Calculated properties

EAM (force field) predicts that CuCo<sub>4</sub>Ti<sub>5</sub> (space group No. 123) has a Hill shear modulus of 30.56 GPa, a Young's modulus E in the Hill approximation of 84.80 GPa, a C<sub>11</sub> of 132.6 GPa, a C<sub>12</sub> of 120.8 GPa, a C<sub>13</sub> of 123.9 GPa and a C<sub>33</sub> of 127.5 GPa.
DFT-PBEsol predicts that Al2GeS (space group I-42d) (at 4 GPa) has a Hill shear modulus of 31.73 GPa, a Young's modulus E in the Hill approximation of 84.41 GPa, a C<sub>11</sub> of 105.5 GPa, a C<sub>12</sub> of 73.98 GPa and a C<sub>13</sub> of 67.64 GPa.
PET-MAD-S 1.6 (machine-learned potential) predicts that L12 Cu<sub>3</sub>Pd (space group No. 221) has a Hill shear modulus of 54.51 GPa, a Young's modulus E in the Hill approximation of 144.4 GPa, a C<sub>11</sub> of 177.2 GPa, a C<sub>12</sub> of 117.1 GPa, a C<sub>44</sub> of 81.11 GPa and a Hill-averaged Poisson ratio of 0.325.
SevenNet-0 (machine-learned potential) predicts that Ni<sub>4</sub>B (space group No. 166) has a Hill shear modulus of 36.09 GPa, a Young's modulus E in the Hill approximation of 101.1 GPa, a C<sub>11</sub> of 226.8 GPa, a C<sub>12</sub> of 149.3 GPa, a C<sub>13</sub> of 124.2 GPa and a C<sub>33</sub> of 276.1 GPa.
EAM (force field) predicts that Ni<sub>3</sub>Pd<sub>3</sub>Co (space group No. 160) has a Hill shear modulus of 52.29 GPa, a Young's modulus E in the Hill approximation of 141.2 GPa, a C<sub>11</sub> of 245.0 GPa, a C<sub>12</sub> of 122.4 GPa, a C<sub>13</sub> of 104.0 GPa and a C<sub>33</sub> of 259.1 GPa.
PET-MAD-S 1.6 (machine-learned potential) predicts that Na2SnTe3 (space group Cmc21) has a Hill shear modulus of 5.24 GPa, a Young's modulus E in the Hill approximation of 14.20 GPa, a Hill-averaged Poisson ratio of 0.355, a polycrystalline longitudinal sound velocity of 2.450 km s⁻¹, an aggregate shear-wave velocity V<sub>S</sub> of 1.162 km s⁻¹ and a Debye temperature Θ<sub>D</sub> from the average sound velocity of 114.7 K.
PET-OMat-S (machine-learned potential) gives AlHfGe (space group No. 63) a Hill shear modulus of 60.01 GPa, a Young's modulus E in the Hill approximation of 151.9 GPa, a Hill-averaged Poisson ratio of 0.266, a polycrystalline longitudinal sound velocity of 4.695 km s⁻¹, an aggregate shear-wave velocity V<sub>S</sub> of 2.653 km s⁻¹ and a Debye temperature Θ<sub>D</sub> from the average sound velocity of 334.9 K.
SevenNet-0 (machine-learned potential) gives BaLa5S8 (space group I-4) a Hill shear modulus of 19.63 GPa, a Young's modulus E in the Hill approximation of 53.50 GPa, a C<sub>11</sub> of 102.1 GPa, a C<sub>12</sub> of 46.99 GPa, a C<sub>13</sub> of 44.56 GPa and a C<sub>33</sub> of 108.5 GPa.
MACE-MPA-0 (machine-learned potential) gives InScCu<sub>2</sub>S<sub>4</sub> (space group No. 17) a Hill shear modulus of 16.48 GPa, a Young's modulus E in the Hill approximation of 45.53 GPa, a Hill-averaged Poisson ratio of 0.381, a polycrystalline longitudinal sound velocity of 4.645 km s⁻¹, an aggregate shear-wave velocity V<sub>S</sub> of 2.036 km s⁻¹ and a Debye temperature Θ<sub>D</sub> from the average sound velocity of 245.5 K.
PET-OMat-S (machine-learned potential) gives Sc2Ni6B (space group Fm-3m) a Hill shear modulus of 41.32 GPa, a Young's modulus E in the Hill approximation of 114.2 GPa, a C<sub>11</sub> of 235.5 GPa, a C<sub>12</sub> of 124.6 GPa, a C<sub>44</sub> of 33.89 GPa and a Hill-averaged Poisson ratio of 0.382.
PET-MAD-S 1.6 (machine-learned potential) gives Sn<sub>2</sub>MgSb<sub>2</sub> (space group No. 166) a Hill shear modulus of 23.22 GPa, a Young's modulus E in the Hill approximation of 58.77 GPa, a C<sub>11</sub> of 81.54 GPa, a C<sub>12</sub> of 25.57 GPa, a C<sub>13</sub> of 27.88 GPa and a C<sub>33</sub> of 55.79 GPa.
MACE-MPA-0 (machine-learned potential) predicts that NiTaF6 (space group Fm-3m) has a Hill shear modulus of 22.10 GPa, a Young's modulus E in the Hill approximation of 59.62 GPa, a C<sub>11</sub> of 178.0 GPa, a C<sub>12</sub> of 9.38 GPa, a C<sub>44</sub> of 4.75 GPa and a Hill-averaged Poisson ratio of 0.348.